Computed values

DFT (r2SCAN) predicts that Ba2IrTaO6 (Fm-3m, #225) has an electron occupation of the 2p subshell per oxygen atom of 5.0 and a VBM-referenced center of mass of the occupied O 2p partial DOS of -4.20 eV.
r2SCAN+U predicts that Ni2Fe3Cr(PO4)6 (R3, #146) has a shear modulus of elasticity of 60.6 GPa, a Young's modulus of elasticity of 159 GPa, a Poisson ratio of 0.31, a volumetric mass density of 3.54 g/cm³, a bulk modulus B of 142 GPa and an elastic anisotropy index Aᵁ of 0.10.